With hybrid DFT (HSE06), we obtain for MoTi₃Si₄ [Pmm2, No. 25] (remark: doubtful: it includes the strain energy of another functional's geometry) an energy of formation of -0.45 eV per atom.
Calculations on WTi₃C₄ [P-6m2, No. 187] with BEEF-vdW yield an energy of formation of -0.14 eV per atom.
Experimentally, CoSi (FeSi type, P213) has a formation enthalpy of -24 kcal/mol. Calculations on CsCl-type cobalt monosilicide with RPA@PBEsol (remark: doubtful: it includes the strain energy of another functional's geometry) yield an energy of formation of -0.23 eV per atom.
With DFT (r2SCAN), we obtain for BaSrCo2Ga2Sn4 [Amm2] an energy of formation of -0.31 eV per atom.